First-principles data

With CHGNet 0.3.0+D3(BJ) (machine-learned potential), we obtain for rhombohedral ordered In0.25Ga0.75P0.75As0.25 [R3m] a volume per atom of 22 Å3/atom.